## Fe9O10 (space group P-1), neutral Fe interstitial, 38-atom cell, Fe-rich
DFT-PBEsol results
remark: not the ground state
defect formation enthalpy ΔH_f: 1.06 eV

## CuO4RhZn (space group Imma), neutral missing Zn atom (v_{Zn}), 28-atom supercell, elemental reference states
DFT-r2SCAN results
defect formation enthalpy ΔH_f: 3.98 eV

## Pd2Si (space group P4/nmm)
DFT-r2SCAN results
N(E) within ~0.4 eV of E_F: 0.165 states/eV per atom

## LaCu2GaGe (space group I4mm)
SG4 results
N(E) within ~0.4 eV of E_F: 0.385 states/eV per atom

## (100) CaSn2Te3 surface (space group Immm), film thickness 11.2 Å
r2SCAN+SOC results
ionization potential: 4.17 eV

## cubic O3Y2, H incorporated on the O sublattice (H_{O}), 1 in every 24 substituted
DFT-PBEsol results
total spin magnetic moment of the cell: 1 Bohr magnetons
maximum atom-resolved spin moment: 0.057 Bohr magnetons

## O2Zr (space group Pca21), Pt incorporated on the Zr sublattice (Pt_{Zr}), 1 in every 16 substituted
DFT-HSE06 results
calculated largest spacing between adjacent energy levels near the Fermi level: 4.177 eV
calculated HOMO-LUMO gap: 4.177 eV
experiment: O2Zr (phase not stated): band gap = 5.8 eV (gate oxide)

## C2SZr3 (space group P63/mmc), N incorporated on the C sublattice (N_{C}), 1 in every 16 substituted
DFT (LDA) results
remark: doubtful: it includes the strain energy of another functional's geometry
energy of substitution: -2.28 eV

## Pt2Si (space group P31m), Cr incorporated on the Si sublattice (Cr_{Si}) (site 1 of 2), 1 in every 9 substituted
DFT-PBEsol results
N(E) within ~0.4 eV of E_F: 0.378 states/eV per atom
spin polarization near E_F: 39.60 %
total spin magnetic moment of the cell: 2.239 Bohr magnetons
maximum atom-resolved spin moment: 2.262 Bohr magnetons

## ZrI2, neutral I vacancy (site 1 of 2) in a sheet, 36-atom cell
DFT (LDA) results
electron affinity: 3.64 eV

## AlIrTa (space group P-62m), neutral Al antisite on the Ta site (Al_{Ta}), supercell size: 27 atoms
DFT-PBEsol results
N(E) within ~0.4 eV of E_F: 0.427 states/eV per atom

## Mn3N2 (space group P4/mmm), Ge substituting for Mn (5-fold site), 1 in 24
MACE-MPA-0 (machine-learned potential) results
remark: doubtful: this method may have relaxed the cell to another structure than the given one
energy of substitution: 2.64 eV